First-principles data

- Cs4BiNbBr3Cl9 [Cm]: DFT-PBE theoretical density 3.319 g/cm3, mean distance to the closest neighbouring atom 2.799 Å, cell length a 13.58 Å, unit cell dimension b 7.841 Å, c 13.83 Å, β (conventional cell) 108.9 °
- rhombohedral TaVW2O11 [R3m]: PBE+D3(BJ) theoretical density 5.720 g/cm3, mean distance to the closest neighbouring atom 1.796 Å, cell length a 5.567 Å, c 25.16 Å, average distance d_avg from W to the 4 nearest atoms 1.791 Å